Computed values

We ran RPBE on rescaled rev-vdW-DF2 geometries on a layer of atomic O on the ferromagnetic Ni(111) surface (4.2 O atoms/nm²) (remark: the same calculation in rev-vdW-DF2 missed its lab check on pure metals) and found that its mean adsorption energy per O atom (O taken from gaseous H2O minus H2, negative if exothermic) is 0.34 eV.
We ran HSE06 on r²SCAN+rVV10 geometries on Al- and Nb-codoped o-HfO2 (Pca2₁), Al at 6.25% and Nb at 6.25% of the cation sublattice ((001) film at -2% biaxial strain, one quasi-random Hf28Al2Nb2O64 cell, uniform polarization reversal with oxygen crossing the cation planes, through Pbcm) and found that its calculated band gap (at the transition state) is 4.6 eV.
We ran HSE06 on r²SCAN+rVV10 geometries on the tetragonal phase of ZrO2 (space group P42/nmc) with N and H substituted on 1.56% and 1.56% of the anion sites, respectively (stress-free, Zr32O62NH cell) (remark: the same calculation in r2SCAN+rVV10 missed its lab check) and found that its energy relative to the polar Pca21 phase is 30.6 meV per formula unit.
When selenium-doped 3C-SiC (F-43m) with [Se_C] = 7.6×10²⁰ cm⁻³ (1.56% of that sublattice) (periodic array of neutral dopants, at the undoped r2SCAN lattice, no spin-orbit coupling) is calculated with r2SCAN (remark: the same calculation in HSE06 missed its lab check; the Fermi level is uncertain), the Fermi level above the valence band edge is 2.189 eV.